Zr6PdIn in No. 200 by DFT-PBEsol -> isotropic Poisson ratio (VRH) 0.332, longitudinal wave velocity of the polycrystalline aggregate 4.720 km/s, v_t (polycrystal) 2.369 km/s, Debye temperature derived from elastic moduli 288.5 K
Mo2Ru in No. 139 by HSEsol -> V/N 14.6 Å³ per atom
Y4ScAlN6 in No. 12 by PBE0+SOC -> V/N 13.1 Å³ per atom
Pb2Sn2S3Te in No. 8 by DFT-HSE06 -> enthalpy of formation -0.41 eV per atom